DFT results

Crystal; Symmetry; System; Theory; Electron affinity [eV]
scheelite-type BaWO4; I41/a; (101) surface, ending in Ba over O, from the bulk band edges; HSE06; 0.33